Calculated properties

r²SCAN shifted to the HSE06 gap run on ordered Mg0.2Zn0.8Se in P3m1, no. 156 finished: n(0) = 2.38, electronic dielectric constant = 5.64, index of refraction at 589 nm = 2.52, Δn (long-wavelength limit) = 0.006, double refraction for 589 nm light = 0.001, absorption threshold for vertical transitions at α = 1 μm⁻¹ = 2.58 eV
r²SCAN+rVV10 shifted to the HSE06 gap run on Ac(OH)Br2 in P21/m finished: n(0) = 1.91, electronic dielectric constant = 3.64, index of refraction at 589 nm = 1.94, Δn (long-wavelength limit) = 0.022, double refraction for 589 nm light = 0.022, Abbe coefficient = 38
r²SCAN shifted to the HSE06 gap run on ternary skutterudite Rh2Ge3S3 finished: n(0) = 3.57, electronic dielectric constant = 12.8, index of refraction at 589 nm = 4.19, Δn (long-wavelength limit) = 0.027, double refraction for 589 nm light = 0.079, absorption threshold for vertical transitions at α = 1 μm⁻¹ = 1.41 eV
r²SCAN+U shifted to the HSE06 gap run on Br6 Na2 U1 in P-3m1, no. 164 finished: n(0) = 1.79, electronic dielectric constant = 3.20, index of refraction at 589 nm = 1.84, Δn (long-wavelength limit) = 0.015, double refraction for 589 nm light = 0.017, Abbe coefficient = 23
r²SCAN shifted to the HSE06 gap run on K1 O4 Os1 Sr1 in I4mm, no. 107 finished: n(0) = 2.41, electronic dielectric constant = 5.80, index of refraction at 589 nm = 2.77, Δn (long-wavelength limit) = 0.321, double refraction for 589 nm light = 0.691, absorption threshold for vertical transitions at α = 1 μm⁻¹ = 2.65 eV
r²SCAN shifted to the HSE06 gap run on K5 O5 Pa1 in C2/m, no. 12 finished: n(0) = 1.72, electronic dielectric constant = 2.97, index of refraction at 589 nm = 1.76, Δn (long-wavelength limit) = 0.044, double refraction for 589 nm light = 0.046, Abbe coefficient = 31
r²SCAN+rVV10 shifted to the HSE06 gap run on RbCmS2 in P63/mmc finished: n(0) = 2.22, electronic dielectric constant = 4.94, index of refraction at 589 nm = 2.34, Δn (long-wavelength limit) = 0.133, double refraction for 589 nm light = 0.181, Abbe coefficient = 13
r²SCAN+rVV10 shifted to the HSE06 gap run on Br2 O2 Pb1 in C2/m, no. 12 finished: n(0) = 1.93, electronic dielectric constant = 3.72, index of refraction at 589 nm = 1.99, Δn (long-wavelength limit) = 0.130, double refraction for 589 nm light = 0.142, Abbe coefficient = 20
r²SCAN+U shifted to the HSE06 gap run on Mn1 O6 W1 Zn2 in R3, no. 146 finished: n(0) = 2.23, electronic dielectric constant = 4.98, index of refraction at 589 nm = 2.35, Δn (long-wavelength limit) = 0.050, double refraction for 589 nm light = 0.058, Abbe coefficient = 12
r²SCAN+rVV10 shifted to the HSE06 gap run on C16H40As2N2Se6 in P-1, no. 2 finished: n(0) = 1.96, electronic dielectric constant = 3.84, index of refraction at 589 nm = 2.07, Δn (long-wavelength limit) = 0.361, double refraction for 589 nm light = 0.487, Abbe coefficient = 9.1
r²SCAN shifted to the HSE06 gap run on O6 Os1 Ra2 in Fm-3m, no. 225 finished: n(0) = 2.36, electronic dielectric constant = 5.59, index of refraction at 589 nm = 2.63, absorption threshold for vertical transitions at α = 1 μm⁻¹ = 2.61 eV, calculated blueshift of the absorption onset from the bandgap = 0.29 eV, absorption threshold for vertical transitions at α = 10 μm⁻¹ = 2.80 eV
r²SCAN+rVV10 shifted to the HSE06 gap run on C6H9F6NdO9 in P-1, no. 2 finished: n(0) = 1.52, electronic dielectric constant = 2.32, index of refraction at 589 nm = 1.53, Δn (long-wavelength limit) = 0.115, double refraction for 589 nm light = 0.122, Abbe coefficient = 65
r²SCAN shifted to the HSE06 gap run on H2 O6 Pu1 Sb1 in P-1, no. 2 finished: n(0) = 2.06, electronic dielectric constant = 4.24, index of refraction at 589 nm = 2.14, Δn (long-wavelength limit) = 0.345, double refraction for 589 nm light = 0.400, absorption threshold for vertical transitions at α = 1 μm⁻¹ = 2.78 eV
r²SCAN+rVV10 shifted to the HSE06 gap run on Cu3 F2 O6 Te2 in C2/m, no. 12 finished: n(0) = 2.01, electronic dielectric constant = 4.05, index of refraction at 589 nm = 2.11, Δn (long-wavelength limit) = 0.201, double refraction for 589 nm light = 0.248, Abbe coefficient = 12
r²SCAN shifted to the HSE06 gap run on Ca1 O6 Pd1 Te1 in P-31c, no. 163 finished: n(0) = 2.14, electronic dielectric constant = 4.56, index of refraction at 589 nm = 2.23, Δn (long-wavelength limit) = 0.226, double refraction for 589 nm light = 0.272, Abbe coefficient = 16
r²SCAN+U shifted to the HSE06 gap run on K1 Mo5 O13 in P21, no. 4 finished: n(0) = 3.06, electronic dielectric constant = 9.38, index of refraction at 589 nm = 2.55, Δn (long-wavelength limit) = 0.573, double refraction for 589 nm light = 0.280, absorption threshold for vertical transitions at α = 1 μm⁻¹ = 0.77 eV
r²SCAN shifted to the HSE06 gap run on YAlWO6 in P-31c finished: n(0) = 2.05, electronic dielectric constant = 4.20, index of refraction at 589 nm = 2.10, Δn (long-wavelength limit) = 0.048, double refraction for 589 nm light = 0.049, Abbe coefficient = 27
r²SCAN+U shifted to the HSE06 gap run on B2 Cr1 O6 Zn1 in R-3, no. 148 finished: n(0) = 2.30, electronic dielectric constant = 5.28, index of refraction at 589 nm = 3.18, Δn (long-wavelength limit) = 0.114, double refraction for 589 nm light = 0.281, absorption threshold for vertical transitions at α = 1 μm⁻¹ = 2.21 eV
r²SCAN shifted to the HSE06 gap run on Rb2 Re3 S6 in C2/c, no. 15 finished: n(0) = 2.74, electronic dielectric constant = 7.53, index of refraction at 589 nm = 3.06, Δn (long-wavelength limit) = 0.072, double refraction for 589 nm light = 0.158, absorption threshold for vertical transitions at α = 1 μm⁻¹ = 2.45 eV
r²SCAN+rVV10 shifted to the HSE06 gap run on Cs1 Ni1 Se3 Th1 in P-1, no. 2 finished: n(0) = 2.43, electronic dielectric constant = 5.92, index of refraction at 589 nm = 2.26, Δn (long-wavelength limit) = 0.437, double refraction for 589 nm light = 0.789, absorption threshold for vertical transitions at α = 1 μm⁻¹ = 1.83 eV
r²SCAN+U shifted to the HSE06 gap run on Ruddlesden–Popper Sr2FeO3F finished: n(0) = 1.89, electronic dielectric constant = 3.58, index of refraction at 589 nm = 1.94, Δn (long-wavelength limit) = 0.068, double refraction for 589 nm light = 0.089, Abbe coefficient = 23
r²SCAN shifted to the HSE06 gap run on Cr4 In1 Ni1 Se8 in F-43m, no. 216 finished: n(0) = 3.41, electronic dielectric constant = 11.6, index of refraction at 589 nm = 3.25, absorption threshold for vertical transitions at α = 1 μm⁻¹ = 1.04 eV, calculated blueshift of the absorption onset from the bandgap = 0.02 eV, absorption threshold for vertical transitions at α = 10 μm⁻¹ = 1.38 eV
r²SCAN shifted to the HSE06 gap run on Cl1 Ho1 O4 W1 in C2/m, no. 12 finished: n(0) = 1.89, electronic dielectric constant = 3.59, index of refraction at 589 nm = 1.93, Δn (long-wavelength limit) = 0.097, double refraction for 589 nm light = 0.105, Abbe coefficient = 36
r²SCAN shifted to the HSE06 gap run on LiBC4O8 in Pnma finished: n(0) = 1.58, electronic dielectric constant = 2.48, index of refraction at 589 nm = 1.59, Δn (long-wavelength limit) = 0.155, double refraction for 589 nm light = 0.165, Abbe coefficient = 50
r²SCAN shifted to the HSE06 gap run on B5 O12 Yb3 in Pmna, no. 53 finished: n(0) = 1.78, electronic dielectric constant = 3.15, index of refraction at 589 nm = 1.79, Δn (long-wavelength limit) = 0.057, double refraction for 589 nm light = 0.063, Abbe coefficient = 57
r²SCAN+U shifted to the HSE06 gap run on erbium manganite in P63cm, no. 185 finished: n(0) = 2.08, electronic dielectric constant = 4.31, index of refraction at 589 nm = 2.17, Δn (long-wavelength limit) = 0.101, double refraction for 589 nm light = 0.065, absorption threshold for vertical transitions at α = 1 μm⁻¹ = 2.65 eV
r²SCAN+rVV10 shifted to the HSE06 gap run on C4H5F2NO2 in P21/c, no. 14 finished: n(0) = 1.56, electronic dielectric constant = 2.45, index of refraction at 589 nm = 1.58, Δn (long-wavelength limit) = 0.078, double refraction for 589 nm light = 0.082, Abbe coefficient = 68
r²SCAN+U shifted to the HSE06 gap run on F6 Fe1 Sc1 in R-3, no. 148 finished: n(0) = 1.50, electronic dielectric constant = 2.25, index of refraction at 589 nm = 1.52, Δn (long-wavelength limit) = 0.004, double refraction for 589 nm light = 0.004, Abbe coefficient = 48
r²SCAN+rVV10 shifted to the HSE06 gap run on C18H28N4O8 in P-1, no. 2 finished: n(0) = 1.60, electronic dielectric constant = 2.57, index of refraction at 589 nm = 1.62, Δn (long-wavelength limit) = 0.206, double refraction for 589 nm light = 0.218, Abbe coefficient = 48
r²SCAN+rVV10 shifted to the HSE06 gap run on Br8 Mg3 Sn1 in R-3m, no. 166 finished: n(0) = 1.98, electronic dielectric constant = 3.92, index of refraction at 589 nm = 2.05, Δn (long-wavelength limit) = 0.069, double refraction for 589 nm light = 0.079, Abbe coefficient = 19
r²SCAN shifted to the HSE06 gap run on tristrontium tungstate in C2/m, no. 12 finished: n(0) = 1.98, electronic dielectric constant = 3.94, index of refraction at 589 nm = 2.03, Δn (long-wavelength limit) = 0.026, double refraction for 589 nm light = 0.031, Abbe coefficient = 28
r²SCAN shifted to the HSE06 gap run on ordered Rb0.375K0.625H in R-3m, no. 166 finished: n(0) = 1.59, electronic dielectric constant = 2.53, index of refraction at 589 nm = 1.64, Δn (long-wavelength limit) = 0.000, double refraction for 589 nm light = 0.000, Abbe coefficient = 17